DFT results

We ran r²SCAN+rVV10 on orthorhombic BaBr2 in Pnma and found that its density-of-states mass of conduction electrons is 0.65 m₀, its effective density of states for electrons at room temperature is 1.3e+19 per cm³, its energy difference between the first and second conduction bands is 0.46 eV, its effective mass (holes) is 2.0 m₀, its effective hole mass for density of states calculations is 5.0 m₀ and its effective density of states for holes at room temperature is 2.8e+20 per cm³.

When Zr2At3Br3 in P-62m is calculated with r²SCAN, the r2SCAN E_g w/o SOC is 0.26 eV.

We ran r²SCAN on Pd3Pt4In2 intermetallic in C2/m and found that its In 5p orbital occupancy per atom is 2.1 and its occupied In 5p band center relative to the Fermi level is -4.18 eV.

We ran r²SCAN on lithium magnesium silicide (Li2Mg3Si2) in R3m and found that its d_NN(Li–Mg) is 2.65 angstrom, its d_NN(Li–Si) is 2.67 angstrom and its d_NN(Mg–Si) is 2.71 angstrom.

When TiAgSn intermetallic in P63/mmc is calculated with r²SCAN, the imaginary part of the dielectric constant due to interband transitions at 3 eV is 19 and the imaginary part of the dielectric constant due to interband transitions at 5 eV is 10.

When In3CrO6 in R-3 is calculated with r²SCAN+U, the m_h (∥ ab) is 15 m₀ and the hole eff. mass (c direction) is 12 m₀.

We ran r²SCAN on manganese silicide (Mn3Si4) in I4/mmm and found that its d ln μ/d ln V of the magnetic moment μ is 2.72 and its bulk modulus is 232 GPa.

When cobalt sulfide (Co3S4) in C2/m is calculated with r²SCAN, the d_NN(Co–S) is 2.23 angstrom.

When EuOF in P4/nmm is calculated with r²SCAN, the formation energy is -3.62 eV/atom.

We ran r²SCAN on Zr4RuRh3 intermetallic in I4/mmm and found that its formation energy is -0.77 eV/atom.

We ran r²SCAN on cadmium zirconium tin oxide (Cd2ZrSnO6) in R3 and found that its volume is 12.7 Å^3/atom.

We ran r²SCAN on Fe2Co4Zn2C in I4/mmm and found that its real dielectric function ε_1(633 nm) is -2.7 and its dielectric loss factor ε″ at 633 nm wavelength is 20.